Computed values

## scandium rhodium oxide Sc3RhO6 [R-3], (21-34) surface plane
r²SCAN results
ionization energy: 4.45 eV